At the vdW-DF3-opt2 level, Ti2Sn (space group P63/mmc) (at 4 GPa) (remark: doubtful: the average over energy may be far from the value at the Fermi level itself, and can even change the other way) shows a near-Fermi-level density of states (DOS, window half-width ≈ 0.2 eV) of 0.581 states/eV per atom.

At the r²SCAN level, Cu3Sb (space group #139) (at the lattice parameters of Ni3Sb) shows a near-Fermi-level density of states (DOS, window half-width ≈ 0.2 eV) of 0.338 states/eV per atom, a mean Fermi velocity ⟨vF⟩ of 8.555 10⁵ m/s, a direction-averaged ωp of 8.044 eV, an intraband plasma frequency ωp (E ∥ ab) of 8.044 eV, a bare c-axis plasma frequency ωp,c of 8.044 eV and a direction-averaged ρλ of 7.505 10⁻¹⁶ Ω m².

According to HSE, Ti4Ru (space group I4/m) has a near-Fermi-level density of states (DOS, window half-width ≈ 0.2 eV) of 0.938 states/eV per atom.

At the HSE level, Cu5Ag (space group F-43m) shows a near-Fermi-level density of states (DOS, window half-width ≈ 0.2 eV) of 0.248 states/eV per atom.

At the AM05 level, NiPtIr2 (space group #119) (biaxially strained by +1.5% in the (001) plane) shows a near-Fermi-level density of states (DOS, window half-width ≈ 0.2 eV) of 1.193 states/eV per atom, a mean Fermi velocity ⟨vF⟩ of 3.332 10⁵ m/s, a strain energy of 8.903 meV per atom and a ⟨σ∥⟩ (tension positive) of 7.009 GPa.

According to r²SCAN, CaZnIn (space group I4/mmm) has a near-Fermi-level density of states (DOS, window half-width ≈ 0.2 eV) of 0.423 states/eV per atom, a direction-averaged ωp of 4.523 eV, an intraband plasma frequency ωp (E ∥ ab) of 4.931 eV, a bare c-axis plasma frequency ωp,c of 3.570 eV, a direction-averaged ρλ of 18.10 10⁻¹⁶ Ω m² and an in-plane ρ0 × λ (⊥ c) of 15.97 10⁻¹⁶ Ω m².

At the GGA-PBEsol level, Co2CrVTa2 (space group #12) shows a near-Fermi-level density of states (DOS, window half-width ≈ 0.2 eV) of 1.391 states/eV per atom, a Voigt–Reuss–Hill shear modulus of 105.7 GPa, a Hill Young's modulus EH of 278.5 GPa, a polycrystalline Poisson's ratio ν (Hill average) of 0.317, an isotropic aggregate VP of 5.655 km s⁻¹ and a vt (polycrystal) of 2.927 km s⁻¹.

According to r²SCAN, CuRhLaCa (space group #38) has a near-Fermi-level density of states (DOS, window half-width ≈ 0.2 eV) of 0.593 states/eV per atom, a mean Fermi velocity ⟨vF⟩ of 4.127 10⁵ m/s, a Voigt–Reuss–Hill shear modulus of 23.78 GPa, a Hill Young's modulus EH of 62.62 GPa, a polycrystalline Poisson's ratio ν (Hill average) of 0.317 and an isotropic aggregate VP of 3.809 km s⁻¹.

At the AM05 level, L12 Pt3Ag (space group Pm-3m) shows a near-Fermi-level density of states (DOS, window half-width ≈ 0.2 eV) of 0.870 states/eV per atom.

At the r2SCAN+D3(BJ) level, Ru4NbMoTi2 (space group #123) shows a near-Fermi-level density of states (DOS, window half-width ≈ 0.2 eV) of 1.067 states/eV per atom.

At the BEEF-vdW level, 1T-NbTe2 (space group P-3m1) (at 2 GPa) shows a near-Fermi-level density of states (DOS, window half-width ≈ 0.2 eV) of 0.693 states/eV per atom and a mean Fermi velocity ⟨vF⟩ of 4.276 10⁵ m/s.

According to r2SCAN+rVV10, Hf2Al (space group P-62m) (on the lattice of Ti2Al) has a near-Fermi-level density of states (DOS, window half-width ≈ 0.2 eV) of 0.614 states/eV per atom.

At the GGA-PBEsol level, Au2C (space group #194) shows a near-Fermi-level density of states (DOS, window half-width ≈ 0.2 eV) of 0.410 states/eV per atom.

At the GGA-PBEsol level, PdFe2 (space group #227) shows a near-Fermi-level density of states (DOS, window half-width ≈ 0.2 eV) of 0.741 states/eV per atom, a spin polarization P close to the Fermi level of -12.15 %, a Voigt–Reuss–Hill shear modulus of 96.69 GPa, a Hill Young's modulus EH of 249.7 GPa, a single-crystal elastic constant C11 of 306.8 GPa and a single-crystal elastic constant C12 of 145.5 GPa.

At the GGA-PBEsol level, InAuNiPd (space group #47) (biaxially strained by -3% in the (001) plane) shows a near-Fermi-level density of states (DOS, window half-width ≈ 0.2 eV) of 0.289 states/eV per atom, a strain energy of 21.89 meV per atom and a ⟨σ∥⟩ (tension positive) of -8.152 GPa.

At the r2SCAN-L level, Au2ZnCaBa (space group #119) shows a near-Fermi-level density of states (DOS, window half-width ≈ 0.2 eV) of 0.620 states/eV per atom.